Computed values

SnPb4Se5S (C2/m) by DFT (PBEsol) (remark: doubtful: the cell and its end members may not have kept one structure) → energy of mixing from Sn5Se5S and Pb5Se5S in the C2/m structure -4.508 meV/atom